DFT results

crystal  case  method  final length of the As-N bond formed in the reaction [Å]
β-Si3N4(0001) functionalized with 6.0 NH2 and 6.0 NH per square nanometer  reaction N-H* + As(NMe2)3 → N-As(NMe2)2* + HNMe2 (first ligand exchange), in-plane supercell area of 1.50 nm²  r2SCAN+rVV10  1.83